1. clean TiN(100) slab, adsorbed product of the step TiCl3* → TiCl2* + Cl* (earlier: TiCl4 dissociates at its bond to Cl), areal coverage of 0.86 per square nanometer: r2SCAN on r2SCAN+rVV10 geometries (remark: the product may have lower forms) work function with the adsorbate present 4.59 eV
2. bare (0001)-oriented ruthenium surface, intact adsorbed TiF4, areal coverage of 0.99 per square nanometer: r2SCAN on r2SCAN+rVV10 geometries work function with the adsorbate present 5.56 eV
3. bare (111)-oriented rhodium surface, adsorbed product of the step SiMe3(NMe2) → SiMe3* + NMe2*, areal coverage of 1.01 per square nanometer: r2SCAN on r2SCAN+rVV10 geometries (remark: the product may have lower forms) work function with the adsorbate present 4.17 eV
4. bare (111)-oriented copper surface, intact adsorbed BuPO3H2, areal coverage of 0.67 per square nanometer: r2SCAN on r2SCAN+rVV10 geometries work function with the adsorbate present 4.20 eV
5. bare Ti(0001), adsorbed product of the step WCl5 → WCl4* + Cl*, coverage 0.84 per nm²: r2SCAN on r2SCAN+rVV10 geometries (remark: the product may have lower forms) work function with the adsorbate present 4.15 eV
6. clean RuAl(110) slab, intact adsorbed EtNH2, areal coverage of 1.00 per square nanometer: r2SCAN on r2SCAN+rVV10 geometries work function with the adsorbate present 3.65 eV
7. bare (111)-oriented iridium surface, intact adsorbed SiMe3(OH), areal coverage of 0.98 per square nanometer: r2SCAN on r2SCAN+rVV10 geometries work function with the adsorbate present 4.38 eV
8. bare CoSi2(111), ending in a Si-Co-Si trilayer, reacted AlMeCl2 (split into AlCl2 (on Co) and CH3 (on Si)), coverage 0.91 per nm²: r2SCAN on r2SCAN+rVV10 geometries (remark: other products may be lower) work function with the adsorbate present 5.59 eV
9. bare Pt(111), intact adsorbed C2H4, coverage 0.94 per nm²: r2SCAN on r2SCAN+rVV10 geometries work function with the adsorbate present 5.25 eV
10. bare (110)-oriented tantalum surface, intact adsorbed Mo(CO)6, areal coverage of 0.81 per square nanometer: r2SCAN on r2SCAN+rVV10 geometries work function with the adsorbate present 5.07 eV